Computed values

When Tl substituting for Ga in LaPdGaAl (space group R3m) (1 in 8) is calculated with DFT-HSE06 (remark: doubtful: it includes the strain energy of another functional's geometry), the substitution energy is 0.92 eV.

We ran PET-MAD-S 1.6 (machine-learned potential) on an In_Ge center (site 3 of 3) in orthorhombic Ca5Ge3O (space group Fmmm, No. 69) (substitution level 1/12) and found that its substitution energy is 0.56 eV.

When Rh substituting for Ge in FeGe2 (space group I4/mcm) (1 in 16) is calculated with r2SCAN+rVV10 (remark: doubtful: it includes the strain energy of another functional's geometry), the substitution energy is 0.10 eV.

We ran GAM on Sb substituting for Sn in Pb8Sn2S5Se5 (space group P-1) (1 in 4) (remark: doubtful: it includes the strain energy of another functional's geometry) and found that its substitution energy is 0.91 eV.

We ran DFT-PBEsol on Zr substituting for Sc (site 2 of 3) in Sc3InAl2N6 (space group Pm) (1 in 6) and found that its substitution energy is 0.82 eV.

When an In_Pd center in cubic PdSe2 (space group Pa-3, No. 205) (substitution level 1/8) is calculated with DFT-PBEsol (remark: doubtful), the substitution energy is 0.50 eV.

We ran DFT-HSE06 on a Cd_Zn center in rhombohedral Sc4AuZnGa2 (space group R-3m, No. 166) (substitution level 1/4) and found that its substitution energy is 0.27 eV.

When an Au_Co center in cubic NpCo2 (space group Fd-3m, No. 227) (substitution level 1/16) is calculated with DFT (LDA) (remark: doubtful: it includes the strain energy of another functional's geometry), the substitution energy is 1.08 eV.

We ran DFT-PBEsol on a La_Ba center in cubic BaSi2 (substitution level 1/8) and found that its substitution energy is 0.00 eV.

When a Zn_Co center in hexagonal SrCo2Al9 (space group P6/mmm, No. 191) (substitution level 1/4) is calculated with DFT-PBEsol, the substitution energy is 2.89 eV.

We ran DFT-HSE06 on a Bi_Sn center in tetragonal SnSi5C6 (space group P-4m2, No. 115) (substitution level 1/4) (remark: doubtful: it includes the strain energy of another functional's geometry) and found that its substitution energy is 3.51 eV.

We ran DFT (LDA) on a Si_Ga center in orthorhombic ordered LaGa0.5Al2.5 (space group Amm2, No. 38) (substitution level 1/4) (remark: doubtful: it includes the strain energy of another functional's geometry) and found that its substitution energy is 0.01 eV.